Computed values

1. hcp Ba, starting from the Cmcm structure: PET-OMAD-S (machine-learned potential) B_0 7 GPa [experimental value: Ba (Im-3m): bulk modulus = 10.3 GPa (300 K)]
2. Zn2PbO4 (Fd-3m): DFT (PBEsol) B_0 151 GPa
3. ScAlWO6 (P312): PET-OMAD-S+D3(BJ) (machine-learned potential) B_0 184 GPa
4. YGa2AlN4 (I-4): DFT (PBEsol) B_0 164 GPa